Calculated properties

formula & space group & method & formation energy [eV per atom] & measured \\
\hline
NbSeCl3 & P2/c & r²SCAN+D4 & -1.4 & - \\
LiBe2BS4 & I-4 & DFT (r2SCAN) & -1.0 & - \\
La4Pt2Au & C2/c & DFT (r2SCAN) & -1.0 & - \\
lithium niobite (LiNbO2) & - & r²SCAN+rVV10 & -2.7 & - \\
NbV6Sb & Pmm2 & DFT (PBE) & -0.1 & - \\
LaMg2Si2 & P4/mmm & DFT (r2SCAN) & -0.5 & - \\
BeZr3N4 & R3m & DFT (r2SCAN) & -1.6 & - \\
HfTa8 & I4/mmm & DFT (r2SCAN) & 0.1 & - \\
HfZrSeS5 & Pm & r²SCAN+rVV10 & -1.4 & - \\
LaNi2H6 & P6/mmm & DFT (r2SCAN) & -0.5 & - \\
BaCu2Zn3 & P6/mmm & DFT (r2SCAN) & -0.1 & - \\
LiMnTe2 & P3m1 & DFT (r2SCAN) & -0.6 & - \\
LuOsB4 & Cmmm & DFT (r2SCAN) & -0.6 & - \\
Rb2Mo3O10 & C2/c & DFT (r2SCAN) & -2.2 & - \\
MgAu2Ga & P63/mmc & DFT (r2SCAN) & -0.4 & - \\
Ba2Tl3Sn & P3m1 & DFT (r2SCAN) & -0.5 & - \\
ScNiSi2 & Cmcm & DFT (r2SCAN) & -0.8 & - \\
LiLuMgN2 & P2/m & DFT (r2SCAN) & -1.2 & - \\
Rb2ZrSe3 & Cmcm & r²SCAN+rVV10 & -1.6 & - \\
K2YScO4 & P2/m & DFT (r2SCAN) & -3.0 & - \\
BaPtSi3 & I4mm & DFT (r2SCAN) & -0.6 & - \\
BaAu & Cmcm & DFT (r2SCAN) & -0.8 & - \\
ThRu2Ge2 & I4/mmm & DFT (r2SCAN) & -0.7 & - \\
Si2P4O3F2 & P21 & r²SCAN+rVV10 & -2.0 & - \\
BaNiZnP4 & I-4m2 & DFT (r2SCAN) & -0.6 & - \\
RbTl2BS3 & P21/m & r²SCAN+rVV10 & -0.8 & - \\
1T-TaS2 & P-3m1 & r²SCAN+rVV10 & -1.2 & TaS2 (phase not stated): formation enthalpy -84.6 kcal/mol, or -1.22 eV/atom (298 K) \\
cubic perovskite BaNbO3 & Pm-3m & PBE0 & -2.9 & - \\
NaZn4AsTe3 & P63mc & HSE06+D3 & -0.5 & - \\
Na2Ca6N3 & R-3m & DFT (r2SCAN) & -0.7 & - \\
YAu2Si2 & I4/mmm & DFT (r2SCAN) & -0.6 & - \\
2H-CdI2 & - & DFT (r2SCAN) & -0.7 & formation enthalpy -48 kcal/mol (CdI2 type, 298 K) \\